{"compound": "BaScP", "space_group": "P4/nmm", "method": "r²SCAN+rVV10", "ε_2^inter(3 eV)": 6.8, "ε_2^inter(5 eV)": 6.6}
{"compound": "Cr2Ti2O7", "space_group": "C2/m, No. 12", "method": "DFT-HSE06", "calculated energy band gap [eV]": 3.8}
{"compound": "HfTaCo2Ir2Zn2", "space_group": "P-4m2, No. 115", "method": "DFT-r2SCAN", "average atomic basin volume of hafnium from Bader analysis [Å³]": 12.1, "average atomic basin volume of tantalum from Bader analysis [Å³]": 12.7, "average atomic basin volume of cobalt from Bader analysis [Å³]": 12.9, "average atomic basin volume of iridium from Bader analysis [Å³]": 20.9, "average atomic basin volume of zinc from Bader analysis [Å³]": 11.3}
{"compound": "In6MoO12", "space_group": "R-3, No. 148", "method": "GW (G₀W₀@r²SCAN)", "calculated minimum direct band gap [eV]": 3.82, "VBM quasiparticle weight Z": 0.73, "QP renormalization factor Z_CBM": 0.82, "calculated E_g (with SOC) [eV]": 3.62, "calculated direct gap E_g,dir with spin-orbit coupling included [eV]": 3.82}
{"compound": "ScHfRhIr", "space_group": "F-43m, No. 216", "method": "DFT-r2SCAN", "atomic volume [Å^3/atom]": 17}
{"compound": "Y4PdIn", "space_group": "F-43m", "method": "DFT-r2SCAN", "V_zz(Pd) [×10²¹ V/m²]": 14.6, "η_Q(Pd)": 0.00, "magnitude of the Pd quadrupole coupling constant [MHz]": 234, "highest zero-field quadrupole resonance frequency of the Pd nuclei [MHz]": 70.1, "V_zz(In) [×10²¹ V/m²]": 11.9, "η_Q(In)": 0.00}
{"compound": "ordered Ba0.5Ca0.5S", "space_group": "P63/mmc, No. 194", "method": "DFT-HSE06", "calculated minimum direct band gap [eV]": 3.65, "calculated E_g (with SOC) [eV]": 2.97}
{"compound": "Cs2TiTe3", "space_group": "Cmcm, No. 63", "method": "r²SCAN+rVV10", "Ti–Te nearest-neighbor distance [angstrom]": 2.58, "Cs–Te nearest-neighbor distance [angstrom]": 3.79}
{"compound": "molybdenum ditelluride", "space_group": "P-6m2, No. 187", "method": "r²SCAN+rVV10", "effective mass of electrons in the (001) plane [mₑ]": 0.65, "electron effective mass along c [mₑ]": 0.90}
{"compound": "Mg4NiPt15", "space_group": "P4/mmm", "method": "DFT-r2SCAN", "ΔH_f [eV per atom]": -0.5}
{"compound": "Sc3Co2Pt", "space_group": "P4/mmm, No. 123", "method": "DFT-r2SCAN", "atomic volume [Å^3/atom]": 16}
{"compound": "Na2CuPt2O6", "space_group": "C2/m, No. 12", "method": "r²SCAN+U", "magnitude of the Cu quadrupole coupling constant [MHz]": 115, "highest zero-field quadrupole resonance frequency of the Cu nuclei [MHz]": 57.7}
{"compound": "BaSrAgGe3", "space_group": "Fmmm", "method": "DFT-r2SCAN", "density of electronic states at ε_F [per eV per atom]": 0.19}
{"compound": "Sc6BiAs2P3", "space_group": "C2/m, No. 12", "method": "DFT-r2SCAN", "unscreened plasma energy of the conduction electrons [eV]": 2.50, "unscreened plasma energy (minimum over polarisation directions) [eV]": 2.38, "lowest-energy plasmon [eV]": 17.07, "solar absorptivity of the opaque material [%]": 58, "T_lum (film thickness 10 nm) [%]": 33, "spectral extent of optical hyperbolicity [eV]": 0.00}
{"compound": "InPO3", "space_group": "P-421c", "method": "r²SCAN+rVV10", "V_zz(P) [×10²¹ V/m²]": -7.73, "η_Q(P)": 0.64}
{"compound": "MgCoMn3O8", "space_group": "R-3m, No. 166", "method": "DFT-HSE06", "calculated energy band gap [eV]": 2.4}
{"compound": "TlMnSe2", "space_group": "R-3m, No. 166", "method": "DFT-r2SCAN", "mean Bader effective charge Q_B of Tl [e]": 0.53, "mean Bader effective charge Q_B of Mn [e]": 1.19, "mean Bader effective charge Q_B of Se [e]": -0.86}
{"compound": "CaGeBi", "space_group": "Cmcm, No. 63", "method": "r²SCAN+rVV10", "occupation n_6p per Bi atom": 3.4, "occupied Bi 6p band center relative to the Fermi level [eV]": -2.77}
{"compound": "CaPd5Si3", "space_group": "Pnma", "method": "DFT-r2SCAN", "V_zz(Ca) [×10²¹ V/m²]": 0.92, "η_Q(Ca)": 0.71, "magnitude of the Ca quadrupole coupling constant [MHz]": 0.905, "highest zero-field quadrupole resonance frequency of the Ca nuclei [MHz]": 0.184}
{"compound": "Mn2AlC", "space_group": "R3m, No. 160", "method": "DFT-r2SCAN", "Mn–C nearest-neighbor distance [angstrom]": 1.97, "Mn–Al nearest-neighbor distance [angstrom]": 2.68}
{"compound": "Mg2CrO2(BO3)", "space_group": "Pbam, No. 55", "method": "r²SCAN+U", "magnitude of the B quadrupole coupling constant [MHz]": 2.67, "highest zero-field quadrupole resonance frequency of the B nuclei [MHz]": 1.34}
{"compound": "Y6Ga2O", "space_group": "P21/c", "method": "DFT-r2SCAN", "V_zz(Ga) [×10²¹ V/m²]": 3.16, "η_Q(Ga)": 0.58, "magnitude of the Ga quadrupole coupling constant [MHz]": 13.1, "highest zero-field quadrupole resonance frequency of the Ga nuclei [MHz]": 6.88, "V_zz(O) [×10²¹ V/m²]": 1.26, "η_Q(O)": 0.57}
{"compound": "CsKPtBi2", "space_group": "Pmma, No. 51", "method": "r²SCAN+rVV10", "energy offset between the first and second valence bands [eV]": 0.00}
{"compound": "Ag3FeF7", "space_group": "Cm, No. 8", "method": "r²SCAN+U", "site-resolved magnetic moment (Fe) [μB]": 4.04}
{"compound": "Bi3AsSe3", "space_group": "P21/m, No. 11", "method": "r²SCAN+rVV10", "V_zz(As) [×10²¹ V/m²]": -3.84, "η_Q(As)": 0.19, "magnitude of the As quadrupole coupling constant [MHz]": 28.9, "highest zero-field quadrupole resonance frequency of the As nuclei [MHz]": 14.5}
{"compound": "Ba2Ca2BiAsO", "space_group": "I4mm", "method": "r²SCAN+rVV10", "occupation n_4s per As atom": 1.8, "occupied As 4s band centre relative to the VBM [eV]": -9.36, "occupation n_4p per As atom": 4.9, "occupied As 4p band centre relative to the VBM [eV]": -1.34, "occupation n_2p per O atom": 5.4, "occupied O 2p band centre relative to the VBM [eV]": -3.37}
{"compound": "PdPt5Bi", "space_group": "P4/mmm, No. 123", "method": "DFT-r2SCAN", "density of states at the Fermi level with spin-orbit coupling [per eV per atom]": 0.88}
{"compound": "SrPdZn", "space_group": "Pnma, No. 62", "method": "DFT-r2SCAN", "unscreened plasma energy of the conduction electrons [eV]": 4.28, "unscreened plasma energy (minimum over polarisation directions) [eV]": 3.85, "lowest-energy plasmon [eV]": 6.70, "LSPR quality factor −ε′/ε″ (λ = 633 nm)": 0.33, "solar absorptivity of the opaque material [%]": 39, "T_lum (film thickness 10 nm) [%]": 31}
{"compound": "TiPd5Cu2", "space_group": "Pbam, No. 55", "method": "DFT-r2SCAN", "ΔH_f [eV per atom]": -0.4}
{"compound": "Na3Y3IrO8", "space_group": "R-3m, No. 166", "method": "DFT-r2SCAN", "ΔE_hull [meV atom⁻¹]": 89, "cohesive energy per atom [eV per atom]": 5.60, "mass density [g/cc]": 5.21, "E_form (SOC) [eV per atom]": -2.585, "cohesion energy calculated with SO coupling [eV per atom]": 5.56}
{"compound": "BaNi(CO3)2", "space_group": "R-3, No. 148", "method": "r²SCAN+U shifted to the HSE06 gap", "refractive index in the long-wavelength limit": 1.71, "optical dielectric constant": 2.91, "real part of the complex refractive index at 589 nm": 1.73, "long-wavelength Δn": 0.176, "birefringence (λ = 589 nm)": 0.187, "Abbe number V_d": 54}
{"compound": "Y2Pd3Ga4Al", "space_group": "P-4m2, No. 115", "method": "DFT-r2SCAN", "unscreened plasma energy of the conduction electrons [eV]": 5.23, "unscreened plasma energy (minimum over polarisation directions) [eV]": 3.23, "lowest-energy plasmon [eV]": 13.85, "LSPR quality factor −ε′/ε″ (λ = 633 nm)": 0.71, "solar absorptivity of the opaque material [%]": 35, "T_lum (film thickness 10 nm) [%]": 40}